Computed values

When orthorhombic Ba2ZnBi2(010) with a monoclinic Nb2Se3(10-1) overlayer is calculated with r²SCAN+rVV10 (remark: this method failed a lab check: work of separation), the work of separation is 0.740 J/m².
When α-W(100) with a hexagonal TiSe(10-10) overlayer, coincidence cell 2 is calculated with r²SCAN+rVV10, the work of separation is 3.61 J/m², the shortest distance across is 2.52 Å and the contact potential is -0.297 eV.
We ran r²SCAN+rVV10 on cubic KBr(110) with a cubic NiAl(110) overlayer, coincidence cell 3 (remark: this method failed a lab check: work of separation) and found that its work of separation is 0.330 J/m².
We ran r²SCAN+rVV10 on Fddd SrN6(011) on F-43m InP(110) and found that its work of separation is 0.619 J/m², its shortest distance across is 2.35 Å and its interface dipole is -0.446 eV.
When the K(110)/ZrC(001) (rock salt structure) interface is calculated with r²SCAN+rVV10, the work of separation is 0.640 J/m², the work of adhesion (at most twice the metal's surface energy) is 0.265 J/m², the contact angle is 0 degrees and the spacing is 2.95 Å.
We ran r²SCAN+rVV10 on orthorhombic AgCuS(001) with a hexagonal AuSn(0001) overlayer (remark: this method failed a lab check: work of separation) and found that its work of separation is 1.22 J/m².
We ran r²SCAN+rVV10 on tetragonal SnO2(100) with an orthorhombic InI(010) overlayer and found that its work of separation is 0.412 J/m², its shortest distance across is 2.32 Å and its interface dipole is -1.28 eV.
We ran r²SCAN+rVV10 on monoclinic Te2O5(001) with a face-centered cubic Ag(110) overlayer, coincidence cell 3 (remark: this method failed a lab check: work of separation) and found that its work of separation is 0.631 J/m².
We ran r²SCAN+rVV10 on cubic ZnSe(110) with an orthorhombic LaScO3(100) overlayer and found that its work of separation is 1.16 J/m², its shortest distance across is 1.95 Å and its interface dipole is -1.32 eV.
We ran r²SCAN+rVV10 on monoclinic InTaO4(010) with a cubic Laves phase YRh2(110) overlayer, coincidence cell 2 (remark: this method failed a lab check: work of separation) and found that its work of separation is 2.38 J/m².
When orthorhombic NbB(010) with a monoclinic Ta2Te3(20-1) overlayer is calculated with r²SCAN+rVV10, the work of separation is 1.89 J/m², the shortest distance across is 2.73 Å and the contact potential is 0.703 eV.
We ran r²SCAN+rVV10 on scheelite-type SrZnF4(001) with a cubic ZnSe(100) overlayer and found that its work of separation is 0.841 J/m², its shortest distance across is 2.11 Å and its interface dipole is 1.33 eV.